First-principles data

* Mg3TaIr4 [P4/mmm]: r2SCAN shear modulus G 105 GPa, Young's modulus of elasticity 267 GPa
* ScB12 (scandium dodecaboride) [Fm-3m, #225]: r2SCAN bulk modulus 224 GPa
* SrCaLaBiO6 [Pc, #7], V_Bi^0 center: r2SCAN change in total cell magnetization due to one vacancy 1 μB
* TbPdAs [Pnma], interstitial H: r2SCAN (remark: 4f moments left out) E_bind (single H interstitial) -0.57 eV, excess volume of the cell with one added H atom over the pristine cell 4.9 Å3, total magnetic moment of the cell with one extra H atom relative to the pristine cell 0.00 μB